Computed values

Formula, Case, Theory, Remark, Result
the second transition state in the aqueous cleavage of the Hf-O bond of Hf(OH)3-OZr(OH)3 (a cluster model of doped or mixed HfO2) by HF, "3 further explicit waters, etchant at 1 mol/L, a path on which the metal first binds the new group; at this point: Hf-O breaks", ωB97M-V/SMD//B3LYP-D4, -, Wiberg bond index of the Hf–O bond to the leaving group 0.05; IAO partial charge of the central Hf 1.80 e; net atomic charge of the leaving O from IAO population analysis -0.85 e
gas-phase reaction Si5H12 → Si(SiH3)3 + SiH3, -, ωB97M(2)//PBE0-D3(BJ), -, BDE at 298 K 309.0 kJ/mol
breakdown of Mo(C2H4)I3 already adsorbed on molybdenum (110) into MoI3* and C2H4*, -, RPBE//rev-vdW-DF2, this method puts whole depositions too far uphill; a bond is so stretched that an adsorbate may be little more than its pieces, Δ_rE for separately adsorbed species -0.40 eV
excess fluorine atom in a-Ti35Si22N43, "in one cell, at the most stable site, with nearby atoms Ti 2.02, Ti 2.02, N 2.59 Å away, without zero-point energy", PBEsol on rescaled r2SCAN geometries, not checked against measurements; a learned potential made the glass, incorporation energy per atom at the most stable site (F2 gas reference) -4.01 eV
gas-phase reaction GeCl2(NH2)2 → GeCl2(NH2) + NH2, -, a collision-limit estimate on ωB97M-V//PBE0-D3(BJ), not checked against measurements, "log10(k∞,max/s⁻¹) at 200 °C -20.3; log10(k∞,max/s⁻¹) at 300 °C -13.5; log10(k∞,max/s⁻¹) at 400 °C -8.8"
wet-etch step in which aqueous HF cleaves the Ge-H bond of SiGe (modeled as the cluster Ge(SiH3)2(OH)-H), "associative pathway, 3 additional explicit waters, etchant concentration 1 mol/L", r2SCAN-D4/SMD//B3LYP-D4, this method missed its lab check, "Gibbs free energy of the reactant complex relative to the separated reactants at 25 °C 14.7 kJ/mol; ΔG_TS1 vs. isolated reactants (Ge–F bond making plus 4 H transfers, T = 25 °C) 52.8 kJ/mol; Gibbs free energy of the intermediate (adduct) relative to the separated reactants at 25 °C 11.7 kJ/mol; ΔG(TS2) vs. separated reactants (Ge-H breaks, 4 H transfers, 25 °C) 104.7 kJ/mol; G(product complex) − G(separated reactants) at 25 °C -3.8 kJ/mol"
amorphous In-Ga-Zn oxide (In:Ga:Zn = 1:3:2), "Ga atom (bonded to 5 O; 3.91 Å from the defect) at an O vacancy holding two H (charge 0; as two H on metals; the missing O was bonded to 2 Ga and 1 Zn; nearest metals Ga at 1.7 Å, Zn at 2.0 Å, Ga at 2.0 Å, Ga at 3.1 Å and In at 3.4 Å)", HSE06 on r2SCAN geometries, such values missed their lab check; a learned potential made the glass, nuclear quadrupole coupling constant C_Q of ⁷¹Ga 9.3 MHz
defect-free O site near the amorphous Al2O3/bixbyite In2O3(001) heterointerface, "1.9 Å into the amorphous Al2O3 from interface 1, total charge +1, reaction: O-H → H on another O, sought towards the channel's middle", HISS + transition-state theory with a kT/h prefactor, one path at one site in one model; the products have a lower arrangement; not checked against measurements, "log10 k_r (s⁻¹, ZPE-corrected, T = 125 °C) 7.8; log10 k_r (s⁻¹, ZPE-corrected, T = 400 °C) 10.1"